{"compound": "Hf4STe7", "space_group": "P3m1, no. 156", "method": "r²SCAN+D3(BJ)", "formation energy [eV/atom]": -1.09}
{"compound": "AuCa2Ga4Pd3", "space_group": "P-4m2, no. 115", "method": "r2SCAN", "lattice constant a [Å]": 4.211, "lattice constant c [Å]": 10.77}
{"compound": "YInGeS4", "space_group": "P21", "system": "Sc substituting for Y, 1 in 4", "method": "HSE06", "substitution energy [eV]": 0.90}
{"compound": "MoN2Ta3", "space_group": "P3m1, no. 156", "system": "S at the N position (S_N) (next to 6 Ta), 1 in 8", "method": "r2SCAN", "lattice constant a [Å]": 3.105, "lattice constant c [Å]": 9.730, "mean distance from the doped site to its 6 nearest neighbours [Å]": 2.350, "change in volume per atom [%]": 3.435}